First-principles data

We ran DFT-r2SCAN on a dilute As solute in C2NbTi2 in No. 15 and found that its enthalpy of solution of As substituting for C is 0.70 eV, its enthalpy of solution of As substituting for C at the solubility limit is 3.10 eV and its change in supercell volume on replacing one carbon atom with arsenic is 13.2 Å^3.